DFT results

At the r2SCAN+rVV10 level, a chlorine adatom on iridium (111) shows a shortest interatomic distance to Ir at the top of the lowest hopping barrier of 2.47 Å, a h_TS of the easiest hop (zero at the clean surface's outermost atom) of 2.01 Å, a Bader charge at the saddle point of the lowest-barrier hop of -0.37 e and a Hirshfeld spin moment (absolute value) of the diffusing adatom at the top of the lowest hopping barrier of 0.00 μ_B.
At the DFT-PBEsol level, Rh adatom (single) on Rh(111), top layer Rh_3Ir in composition (remark: the added element's arrangement is assumed) shows a nearest-neighbor Ir distance at the lowest-energy site of 2.40 Å, an elevation above the unadsorbed surface's outermost atom at the energetically lowest site of 1.86 Å, a QTAIM (Bader) charge at the minimum-energy site of 0.03 e and an adatom spin moment magnitude (Hirshfeld) at the preferred adsorption site of 0.00 μ_B.
At the r2SCAN+rVV10 level, a lone Ir adatom on a coherently strained 2 ML Ir overlayer on Ru(0001) (remark: the program warned about an electronic state; the added element's arrangement is assumed) shows a shortest interatomic distance to Ir at the top of the lowest hopping barrier of 2.39 Å, a h_TS of the easiest hop (zero at the clean surface's outermost atom) of 1.89 Å, a Bader charge at the saddle point of the lowest-barrier hop of -0.02 e and a Hirshfeld spin moment (absolute value) of the diffusing adatom at the top of the lowest hopping barrier of 1.16 μ_B.